Calculated properties

Ti5Si3 (P63/mcm), interstitial N, most stable site, N next to 6 Ti by DFT-r2SCAN → vibrational energy ħω of N in the fixed host (lowest of three modes) 55 meV, vibrational energy ħω of N in the fixed host (middle of three modes) 57 meV, vibrational energy ħω of N in the fixed host (highest of three modes) 57 meV